## Ni3GeSi2 (space group #11), neutral Ge antisite on the Ni site (Ge_{Ni}) (next to 2 Ge, 4 Ni and 4 Si), 24-atom cell, from the pure elements
TM results
remark: doubtful: it includes the strain energy of another functional's geometry
defect formation energy: 3.2 eV

## SnInNi2 (space group #25)
optB86b-vdW results
density of states within about 0.4 eV of the Fermi level: 0.519 states/eV per atom

## Mn5Fe2 (space group C2/c), (001) surface, 9.4 Å film
MEAM (force field) results
surface energy: 1.8 J/m²

## Ru2CaGeAs (space group #107)
DFT (PBEsol) results
remark: without LO-TO splitting
top optical phonon: 287 cm⁻¹

## bixbyite In2O3 (space group Ia-3), Ca substituting for In (site 1 of 2), 1 in 16
HSE06 hybrid DFT results
computed widest gap near the Fermi level: 2.651 eV
computed gap between filled and empty levels: 0.000 eV
experiment: undoped In2O3 (Ia-3): band gap = 2.72 eV (single crystal, indirect, optical absorption)

## Nb3Ta4ZrN8 (space group #156)
r2SCAN meta-GGA results
remark: doubtful
density of states within about 0.4 eV of the Fermi level: 0.229 states/eV per atom

## Al2Nb4CN (space group #164)
MS2 results
density of states within about 0.4 eV of the Fermi level: 0.349 states/eV per atom

## Al3W (space group #12), Zr substituting for W (Zr_{W}) (11-fold site), 6.25% Zr
HSE06 hybrid DFT results
density of states within about 0.4 eV of the Fermi level: 0.139 states/eV per atom

## NiZrGe (space group #129), As substituting for Ge (As_{Ge}), 1 in 8
r2SCAN meta-GGA results
density of states within about 0.4 eV of the Fermi level: 0.517 states/eV per atom

## CoZr2Hf (space group #36)
r2SCAN meta-GGA results
energy of formation: -0.2 eV per atom

## Zr3In, (0001) film, about 10 Å thick, with Pb for the outermost In
HSE06 hybrid DFT results
computed band gap: 0.0 eV

## MnTi2Te6 (space group #12)
rVV10 results
remark: without LO-TO splitting
top optical phonon: 241 cm⁻¹

## Sr2RbO6I (space group #148)
DD-r²SCANH results
computed widest gap near the Fermi level: 6.527 eV
computed gap between filled and empty levels: 6.527 eV

## NbSi (space group #198), neutral missing Nb atom (v_{Nb}), 32-atom cell, Si-rich
r2SCAN meta-GGA results
defect formation energy: 2.9 eV

## ZnPdLaGe2 (space group #119), neutral La antisite on the Pd site (La_{Pd}), 25-atom cell, from the pure elements
rev-vdW-DF2 results
remark: doubtful: it includes the strain energy of another functional's geometry
defect formation energy: 3.1 eV

## AlB2-type zirconium boride (space group #191), W substituting for Zr (W_{Zr}), 1 in 8
r2SCAN meta-GGA results
substitution energy: 2.9 eV